Calculated properties

| formula | theory | active dopant at the surface [10¹⁹ cm⁻³] |
|---|---|---|
| 20 nm of Si with 1×10²¹ cm⁻³ P on 1×10¹⁸ cm⁻³ B, after 0.0015 s at 1190 °C | r²SCAN solubility by mass action in a pair-diffusion simulation | 28.5 |
| 60 nm of Ge with 4×10²⁰ cm⁻³ Ga on 1×10¹⁸ cm⁻³ P, after 0.9 s at 700 °C | VASP (LDA) | 32.6 |